First-principles data

r²SCAN gives the vacancy-vacancy pair (v(Ga)–v(N)) in wurtzite gallium nitride (space group P6_3mc) (net spin moment: 1 μB for charge -1, 0 μB for charge -2) (remark: such energies were too low in their lab check) a vertical transition energy for radiative electron capture, initial charge state -1 of 0.53 eV, a vertical electron photoionization energy of the defect in charge state -2 of 1.37 eV, a vertical luminescence energy for valence-band hole capture, initial defect charge -2 of 1.00 eV and a vertical photoionisation energy for hole release from charge state -1 of 1.83 eV.
r²SCAN predicts that interstitial Ti in β-Si3N4 (space group P63/m) (net spin 2 μB at charge +2 and 3 μB at charge +1) (remark: such energies were too low in their lab check) has a vertical transition energy for radiative electron capture, initial charge state +2 of 2.48 eV, a vertical electron photoionization energy of the defect in charge state +1 of 3.45 eV, a vertical luminescence energy for valence-band hole capture, initial defect charge +1 of 1.54 eV and a vertical photoionisation energy for hole release from charge state +2 of 2.51 eV.